DFT results

We ran HSE06 at r2SCAN's lattice on the O–P complex (O_N–P_Si) in beta-Si3N4 (charge 0, Cs symmetry, atom: the defect's O, with 2 Si as neighbours) and found that its Einstein wavenumber ν̃_E in the stiffest direction with the remaining atoms held fixed is 892 cm^-1.
When a H interstitial defect in hexagonal La2O3 (P-3m1) (charge +1, Cs symmetry, atom: the defect's H, with 1 O and 3 La as neighbours) is calculated with DFT-r2SCAN (remark: the structure may be metastable in r2SCAN), the Einstein wavenumber ν̃_E in the stiffest direction with the remaining atoms held fixed is 3402 cm^-1, the Einstein-oscillator wavenumber ν̃_E for one atom vibrating along its second-stiffest axis in an otherwise rigid lattice is 1144 cm^-1 and the Einstein-oscillator wavenumber ν̃_E for one atom vibrating along its axis of smallest force constant in an otherwise rigid lattice is 507 cm^-1.
When the Cu–H complex (Cu_Zn–H_i) in wurtzite ZnO (P63mc) (charge +1, Cs symmetry, atom: the defect's H, with 1 O and 1 Cu as neighbours) is calculated with DFT-r2SCAN, the Einstein wavenumber ν̃_E in the stiffest direction with the remaining atoms held fixed is 3444 cm^-1, the Einstein-oscillator wavenumber ν̃_E for one atom vibrating along its second-stiffest axis in an otherwise rigid lattice is 654 cm^-1 and the Einstein-oscillator wavenumber ν̃_E for one atom vibrating along its axis of smallest force constant in an otherwise rigid lattice is 633 cm^-1.
We ran DFT-r2SCAN on Si on Hf's site next to interstitial O in HfZrO4 (Pc) (polar orthorhombic phase, Hf and Zr in alternate (001) planes, charge 0, C1 symmetry, atom: the defect's O, with 1 O, 1 Si and 1 Zr as neighbours) (remark: the structure may be metastable in r2SCAN) and found that its Einstein wavenumber ν̃_E in the stiffest direction with the remaining atoms held fixed is 794 cm^-1, its Einstein-oscillator wavenumber ν̃_E for one atom vibrating along its second-stiffest axis in an otherwise rigid lattice is 540 cm^-1 and its Einstein-oscillator wavenumber ν̃_E for one atom vibrating along its axis of smallest force constant in an otherwise rigid lattice is 277 cm^-1.
When the C–H complex (C_Si–H_i) in alpha-quartz SiO2 (charge +1, C1 symmetry, atom: the defect's H, with 1 O as neighbours) is calculated with DFT-r2SCAN, the Einstein wavenumber ν̃_E in the stiffest direction with the remaining atoms held fixed is 3578 cm^-1, the Einstein-oscillator wavenumber ν̃_E for one atom vibrating along its second-stiffest axis in an otherwise rigid lattice is 967 cm^-1 and the Einstein-oscillator wavenumber ν̃_E for one atom vibrating along its axis of smallest force constant in an otherwise rigid lattice is 445 cm^-1.
We ran DFT-r2SCAN on the Be–Mg complex (Be_Al–Mg_Al) in wurtzite AlN (P63mc) (charge 0, C1 symmetry, atom: the defect's Be, with 3 N as neighbours) and found that its Einstein wavenumber ν̃_E in the stiffest direction with the remaining atoms held fixed is 646 cm^-1, its Einstein-oscillator wavenumber ν̃_E for one atom vibrating along its second-stiffest axis in an otherwise rigid lattice is 592 cm^-1 and its Einstein-oscillator wavenumber ν̃_E for one atom vibrating along its axis of smallest force constant in an otherwise rigid lattice is 427 cm^-1.
We ran DFT-r2SCAN on the Al–Ga complex (Al_Ga–Ga_i) in beta-Ga2O3 (C2/m) (charge +1, at a 4-fold site of Ga, Cs symmetry, atom: the defect's Al, with 4 O and 1 Ga as neighbours) (remark: the structure may be metastable in r2SCAN) and found that its Einstein wavenumber ν̃_E in the stiffest direction with the remaining atoms held fixed is 636 cm^-1, its Einstein-oscillator wavenumber ν̃_E for one atom vibrating along its second-stiffest axis in an otherwise rigid lattice is 533 cm^-1 and its Einstein-oscillator wavenumber ν̃_E for one atom vibrating along its axis of smallest force constant in an otherwise rigid lattice is 426 cm^-1.
When the vacancy–H complex (V_Si–H_i) in 4H-SiC (4H polytype, charge -2, C1 but nearly Cs symmetry, atom: the defect's H, with 1 C as neighbours) is calculated with DFT-r2SCAN, the Einstein wavenumber ν̃_E in the stiffest direction with the remaining atoms held fixed is 2854 cm^-1, the Einstein-oscillator wavenumber ν̃_E for one atom vibrating along its second-stiffest axis in an otherwise rigid lattice is 986 cm^-1 and the Einstein-oscillator wavenumber ν̃_E for one atom vibrating along its axis of smallest force constant in an otherwise rigid lattice is 916 cm^-1.